First-principles data

According to RPBE ΔSCF on r²SCAN+rVV10 geometries, a surface Al atom (bonded to 6 Ru and 3 Al, and to S of the adsorbate; 0.2 Å below the adsorbate-free surface's top heavy atom) beside intact adsorbed thiophene on bare RuAl(110) (coverage 1.00 per nm²) (remark: its lab check passed, but had no case like this; at best metastable, as a reacted form is lower) has a core-level Al 2p3/2 binding-energy shift (relative to the substrate's own line) of 0.60 eV.

According to PBEsol ΔSCF on r²SCAN+rVV10 geometries, an Al atom (in C3H9AlN; bonded to N, and to O and 2 Ru of the surface) of reacted AlH3(NMe3) (split into C3H11AlN (on O and Ru) and H (on Ru)) on Ru(0001), with a quarter layer of O in hcp hollows (2×2) (coverage 0.99 per nm²) (remark: not checked against measurements; other products may be lower) has a core-level Al 2p3/2 binding-energy shift (relative to Al bonded to 3 H and N in gaseous AlH3(NMe3), after adding the adsorbate-free surface's work function) of -0.26 eV.

At the PBEsol ΔSCF on r²SCAN+rVV10 geometries level, a surface Al atom (bonded to F and 3 O, and to C of the adsorbate; 1.4 Å below the adsorbate-free surface's top heavy atom) beside intact adsorbed AlEt3 on non-crystalline Al2O3 carrying 7.2 fluorine atoms per nm² of surface (coverage 0.90 per nm²) (remark: its lab check passed, but had no case like this; one small patch, and a learned potential made the glass; the surface is metastable, as it has a lower form; partly dissociated, with a bond stretched by over 18%; a bond of the surface opens) shows a core-level Al 2p3/2 binding-energy shift (relative to the substrate's own line) of -0.34 eV.

At the r²SCAN ΔSCF on r²SCAN+rVV10 geometries level, an Al atom (bonded to 3 C, and to 2 Ni and Al of the surface) of intact adsorbed AlEt3 on clean NiAl(110) (coverage 1.08 per nm²) (remark: not checked against measurements) shows a core-level Al 2p3/2 binding-energy shift (relative to Al bonded to 3 C in gaseous AlEt3, after adding the adsorbate-free surface's work function) of -1.79 eV, an initial-state part of the Al 2p3/2 shift (relative to Al bonded to 3 C in gaseous AlEt3, after adding the adsorbate-free surface's work function) of 0.83 eV and a final-state (screening) part of the Al 2p3/2 shift (relative to Al bonded to 3 C in gaseous AlEt3, after adding the adsorbate-free surface's work function) of -2.62 eV.

According to PBEsol ΔSCF on r²SCAN+rVV10 geometries, an Al atom (bonded to 3 Cl, and to 2 O of the surface) of intact adsorbed AlCl3 on bare amorphous InGaZnO4 (coverage 0.86 per nm²) (remark: not checked against measurements; one small patch, and a learned potential made the glass) has a core-level Al 2p3/2 binding-energy shift (relative to Al bonded to 3 Cl in gaseous AlCl3) of -1.99 eV.

According to HSE06 ΔSCF on r²SCAN+rVV10 geometries, an Al atom (bonded to 3 Cl, and to F of the surface) of intact adsorbed AlCl3 on (101)-oriented α-cristobalite SiO2 with 4.9 × 10¹⁴ surface F atoms/cm² (coverage 0.61 per nm²) (remark: not checked against measurements) has a core-level Al 2p3/2 binding-energy shift (relative to Al bonded to 3 Cl in gaseous AlCl3) of -1.10 eV.

At the RPBE ΔSCF on r²SCAN+rVV10 geometries level, an Al atom (in C4H10Al; bonded to 2 C, and to 2 Ni of the surface) of reacted AlEt3 (split into C4H10Al (on Ni) and C2H5 (on Si)) on bare (010) surface of NiSi (space group Pnma, b < a and b < c) (coverage 0.89 per nm²) (remark: not checked against measurements; the thin slab distorts; the surface is metastable, as it has a lower form; other products may be lower) shows a core-level Al 2p3/2 binding-energy shift (relative to Al bonded to 3 C in gaseous AlEt3, after adding the adsorbate-free surface's work function) of -1.47 eV.

At the PBEsol ΔSCF on r²SCAN+rVV10 geometries level, an Al atom (bonded to 3 Cl, and to N of the surface) of intact adsorbed AlCl3 on β-Si3N4(0001) (6.0 NH2/nm², 6.0 NH/nm²) (coverage 0.67 per nm²) (remark: not checked against measurements) shows a core-level Al 2p3/2 binding-energy shift (relative to Al bonded to 3 Cl in gaseous AlCl3) of -3.73 eV.

At the PBEsol ΔSCF on r²SCAN+rVV10 geometries level, an Al atom (bonded to O and 2 C, and to 2 Mo of the surface) of intact adsorbed AlMe2(OiPr) on Mo(110) (clean surface) (coverage 0.89 per nm²) (remark: not checked against measurements; at best metastable, as a reacted form is lower) shows a core-level Al 2p3/2 binding-energy shift (relative to Al bonded to O and 2 C in gaseous AlMe2(OiPr), after adding the adsorbate-free surface's work function) of -1.92 eV.

At the PBEsol ΔSCF on r²SCAN+rVV10 geometries level, a surface Al atom (bonded to 3 N, and to C of the adsorbate; 0.1 Å below the adsorbate-free surface's top heavy atom) beside the adsorbed product of the step SiMe3(NMe2) → SiMe3* + NMe2* on clean AlN(10-10) (coverage 1.08 per nm²) (remark: its lab check passed, but had no case like this; the product may have lower forms) shows a core-level Al 2p3/2 binding-energy shift (relative to the substrate's own line) of 0.61 eV.

At the PBEsol ΔSCF on r²SCAN+rVV10 geometries level, an Al atom (in CH3AlCl; bonded to C and Cl, and to Co and 2 Si of the surface) of reacted AlMe2Cl (split into CH3AlCl (on Co and Si) and CH3 (on Si)) on adsorbate-free CoSi2(111) cut to expose an intact Si-Co-Si sandwich layer (coverage 0.91 per nm²) (remark: not checked against measurements; other products may be lower) shows a core-level Al 2p3/2 binding-energy shift (relative to Al bonded to 2 C and Cl in gaseous AlMe2Cl, after adding the adsorbate-free surface's work function) of -2.00 eV.

According to PBEsol ΔSCF on r²SCAN+rVV10 geometries, an Al atom (in C2H6Al; bonded to 2 C, and to Si of the surface) of reacted AlHMe2 (inserted into a surface Si-Si bond) on H/Si(100)-(2×1) (1 ML, one H per dimer atom) (coverage 0.85 per nm²) (remark: not checked against measurements; other products may be lower) has a core-level Al 2p3/2 binding-energy shift (relative to Al bonded to H and 2 C in gaseous AlHMe2) of -2.24 eV.

According to RPBE ΔSCF on r²SCAN+rVV10 geometries, an Al atom (bonded to 2 C, and to 3 Cu of the surface) of intact adsorbed AlHMe2 on Cu(111) (clean surface) (coverage 1.14 per nm²) (remark: not checked against measurements) has a core-level Al 2p3/2 binding-energy shift (relative to Al bonded to H and 2 C in gaseous AlHMe2, after adding the adsorbate-free surface's work function) of -2.85 eV.

According to r²SCAN ΔSCF on r²SCAN+rVV10 geometries, an Al atom (bonded to C and Cl, and to 3 Rh of the surface) of intact adsorbed AlMe2Cl on Rh(111) (clean surface) (coverage 1.01 per nm²) (remark: not checked against measurements; partly dissociated, with a bond stretched by over 18%; at best metastable, as a reacted form is lower) has a core-level Al 2p3/2 binding-energy shift (relative to Al bonded to 2 C and Cl in gaseous AlMe2Cl, after adding the adsorbate-free surface's work function) of -2.49 eV, an initial-state part of the Al 2p3/2 shift (relative to Al bonded to 2 C and Cl in gaseous AlMe2Cl, after adding the adsorbate-free surface's work function) of 0.51 eV and a final-state (screening) part of the Al 2p3/2 shift (relative to Al bonded to 2 C and Cl in gaseous AlMe2Cl, after adding the adsorbate-free surface's work function) of -3.00 eV.

At the PBEsol ΔSCF on r²SCAN+rVV10 geometries level, an Al atom (bonded to 2 C and Cl, and to O of the surface) of intact adsorbed AlMe2Cl on HfO2(-111) (monoclinic, clean surface) (coverage 0.76 per nm²) (remark: not checked against measurements) shows a core-level Al 2p3/2 binding-energy shift (relative to Al bonded to 2 C and Cl in gaseous AlMe2Cl) of -2.04 eV.